Simulation summary

Q: What does PBEsol+DMFT give for Co6AgAl2 (Fmmm)?
A: The long-time d-shell moment in the paramagnet (maximum over sites) is 0.763 μB, the largest instantaneous d-shell moment m_inst is 1.573 μB and the mass enhancement m*/m is 2.110.

Task: estimate the PBEsol+DMFT result for Fe2PtPdNi4 (P4/mmm).
Answer: long-time d-shell moment in the paramagnet (maximum over sites) 2.735 μB and largest instantaneous d-shell moment m_inst 2.894 μB

Q: What does PBEsol+DMFT give for orthorhombic CoPt6Fe5 (Cmmm)?
A: The long-time d-shell moment in the paramagnet (maximum over sites) is 2.745 μB and the largest instantaneous d-shell moment m_inst is 2.925 μB.

Task: estimate the PBEsol+DMFT result for cubic Mn3Ge (Pm-3m) (+3% [001] uniaxial strain, lateral dimensions fixed).
Answer: long-time d-shell moment in the paramagnet (maximum over sites) 2.135 μB and largest instantaneous d-shell moment m_inst 2.740 μB

Task: estimate the PBEsol+DMFT result for V2Se3 (P-31c) (on the lattice of Cr2Se3).
Answer: long-time d-shell moment in the paramagnet (maximum over sites) 2.103 μB and largest instantaneous d-shell moment m_inst 2.516 μB

Q: What does PBEsol+DMFT give for rhombohedral Pd4Pt3 (R3) (in the unit cell of Pt3Ni4)?
A: The long-time d-shell moment in the paramagnet (maximum over sites) is 0.068 μB, the largest instantaneous d-shell moment m_inst is 0.760 μB and the mass enhancement m*/m is 1.056.

Q: What does PBEsol+DMFT give for tetragonal VSiP (P4/nmm)?
A: The long-time d-shell moment in the paramagnet (maximum over sites) is 0.047 μB, the largest instantaneous d-shell moment m_inst is 1.787 μB and the mass enhancement m*/m is 1.161.

Task: estimate the PBEsol+DMFT result for Cr5Ir (P4/mmm) (on the lattice of Co5Ir).
Answer: long-time d-shell moment in the paramagnet (maximum over sites) 0.428 μB, largest instantaneous d-shell moment m_inst 2.071 μB and mass enhancement m*/m 1.329